DFT results

C<sub>6</sub>H<sub>3</sub>I<sub>2</sub>NSe<sub>3</sub> in P-1, No. 2
functional: DFT (PBEsol)
remark: doubtful: it includes the strain energy of another functional's geometry
formation enthalpy: 0.2 eV atom⁻¹

Pt1 Si1 Ta1 in Pnma, No. 62
functional: RPA@r2SCAN
formation enthalpy: -0.7 eV atom⁻¹

Co2 Cu1 Ta3 in P4/mmm, No. 123
functional: hybrid DFT (HSE06)
formation enthalpy: 0.2 eV atom⁻¹

Ni1 Pd1 Pt1 Si3 Zr3 in P-62m, No. 189
functional: DFT (r2SCAN)
formation enthalpy: -0.9 eV atom⁻¹

Cu3AuTe2 in I4132
functional: SevenNet-0 (machine-learned potential)
formation enthalpy: 0.0 eV atom⁻¹

calcium nitride fluoride (Ca<sub>2</sub>NF) in Fd-3m, No. 227
functional: DFT (r2SCAN)
formation enthalpy: -2.3 eV atom⁻¹

CdHg2Te3 in F222
functional: DFT (r2SCAN)
formation enthalpy: -0.1 eV atom⁻¹

antiperovskite Lu<sub>3</sub>AlC in Pm-3m, No. 221
functional: DFT (LDA)
formation enthalpy: -0.5 eV atom⁻¹

N4 Ta2 Ti1 Zr1 in Pmm2, No. 25
functional: PET-OMAD-S (machine-learned potential)
formation enthalpy: -1.6 eV atom⁻¹

Hf4 S1 Se9 Zr1 in Cm, No. 8
functional: optB88-vdW
remark: doubtful: it includes the strain energy of another functional's geometry
formation enthalpy: -1.5 eV atom⁻¹

O2 Sb1 Y2 in I4/mmm, No. 139
functional: BEEF-vdW
formation enthalpy: -2.8 eV atom⁻¹

Al3 B3 N4 P2 in P3m1, No. 156
functional: PET-MAD-S 1.6 (machine-learned potential)
remark: doubtful: it includes the strain energy of another functional's geometry
formation enthalpy: -0.6 eV atom⁻¹